Simulation summary

## GaAs (space group F-43m), C on As's site at the Ga core of the Lomer edge dislocation, Burgers vector 1/2⟨110⟩, line along ⟨110⟩, glide plane (001), core structure: 5/7 ring, one defect per 16.0 Å of line
HSE06 on r²SCAN geometries results
remark: the same calculation in r2SCAN missed its lab check in Si; includes the potential of a charged line, which depends on the cell; the crystal between the cell's cores is strongly sheared
Eb to the dislocation (q = -1, Eb > 0 attractive): 0.42 eV

## SiC (space group F-43m, cubic), H_i at the C core of the Lomer edge dislocation, Burgers vector 1/2⟨110⟩, line along ⟨110⟩, glide plane (001), core structure: 5/7 ring, one defect per 12.3 Å of line
r²SCAN results
remark: this method missed its lab check in Si; the crystal between the cell's cores is strongly sheared
Eb to the dislocation (q = +1, Eb > 0 attractive): 1.31 eV
Eb to the dislocation (q = -1, Eb > 0 attractive): 1.12 eV

## Mo (space group Im-3m, cubic), Al replacing Mo at a ⟨100⟩ dislocation of edge character, dislocation with b = ⟨100⟩ lying along ⟨011⟩ in the (011) slip plane, defect–image distance 8.9 Å along the line
RPBE on PBEsol geometries results
remark: the same calculation in r2SCAN missed its lab check in other metals
Eb to the dislocation, positive if attractive: 0.79 eV

## W (space group Im-3m, cubic), S interstitial at the 1/2⟨111⟩ 71° mixed dislocation, Burgers vector b = 1/2⟨111⟩, ξ = ⟨111⟩, glide on (110), linear defect density of 1 per 8.2 Å
PBEsol results
remark: the same calculation in r2SCAN missed its lab check
Eb to the dislocation, positive if attractive: 6.20 eV

## Si (space group Fd-3m, cubic), In substituting for Si at the 90° Shockley partial, Burgers vector 1/6⟨112⟩, line along ⟨110⟩, glide plane (111), core structure: glide set, with the double-period reconstruction, one defect per 15.4 Å of line
HSE06 on r²SCAN geometries results
remark: the same calculation in r2SCAN missed its lab check
segregation energy to the dislocation with EF at VBM + 0.09 eV, sign chosen so that positive means attraction: 0.76 eV
segregation energy to the dislocation with EF at VBM + 0.97 eV, sign chosen so that positive means attraction: 0.77 eV

## GaN (space group P6_3mc, hexagonal), Li interstitial at the c-screw threading dislocation, b = [0001], line direction [0001], lowest-energy core found, one defect every 10.4 Å along the line
r²SCAN results
remark: this method missed its lab check in Si
Eb to the dislocation (q = +1, Eb > 0 attractive): 1.01 eV

## Ru (space group P6_3/mmc, hexagonal), Re_Ru at a basal <a>-type edge dislocation, slip vector 1/3⟨11-20⟩, slip plane (0001), line sense along ⟨1-100⟩, linear defect density 1 per 9.3 Å
PBEsol results
remark: the same calculation in r2SCAN missed its lab check in other metals
Eb to the dislocation, positive if attractive: 0.14 eV

## Ir (space group Fm-3m, cubic), substitutional Co on the Ir site at the 1/2⟨110⟩ edge dislocation, Burgers vector b = 1/2⟨110⟩, ξ = ⟨112⟩, glide on (111), linear defect density of 1 per 9.4 Å
RPBE on PBEsol geometries results
remark: the same calculation in r2SCAN missed its lab check in other metals
Eb to the dislocation, positive if attractive: 0.40 eV

## Cu (space group Fm-3m), Pt on Cu's site at the 1/2⟨110⟩ edge dislocation, Burgers vector 1/2⟨110⟩, line along ⟨112⟩, glide plane (111), one defect per 8.7 Å of line
r²SCAN on PBEsol geometries results
remark: this method missed its lab check
Eb to the dislocation, positive if attractive: 0.15 eV

## Rh (space group Fm-3m, cubic), hydrogen interstitial at an edge dislocation with Burgers vector b = 1/2⟨110⟩, Burgers vector b = 1/2⟨110⟩, ξ = ⟨112⟩, glide on (111), linear defect density of 1 per 9.3 Å
RPBE on PBEsol geometries results
remark: the same calculation in r2SCAN missed its lab check in other metals
Eb to the dislocation, positive if attractive: 0.21 eV